Simulation summary

HSE12 gives CaZnTe2 [P-31m, trigonal] (remark: doubtful: the cell and its end members may not have kept one structure) an E_mix (ref. CaTe and ZnTe, both P63/mmc) of 81.27 meV per atom.

HSE06 predicts that Ca2ZnTe3 [P6322, hexagonal] (remark: doubtful: the cell and its end members may not have kept one structure) has an E_mix (ref. CaTe and ZnTe, both P63/mmc) of 77.82 meV per atom.